crystal & system & functional & remark & transition level above valence band (+2/+1) [eV] & transition level above valence band (+1/0) [eV] \\
\hline
additional Sn atom in phosphosilicate glass (PSG) containing one P atom for every eight Si atoms & ensemble mean over amorphous models, lowest-energy site in each & DD-PBE0 on r2SCAN geometries & not checked against measurements; the glass is a bond-switching model & 5.33 & 5.36 \\